Computed values

Crystal  Space group  Case  Theory  T_ord (fit to magnetic orders in HSE06) [K]
FeMoF6  Imma  transition: either  HSE06 fit to orders, Monte Carlo  87
MnF3  C2/c  transition: either  HSE06 fit to orders, Monte Carlo  40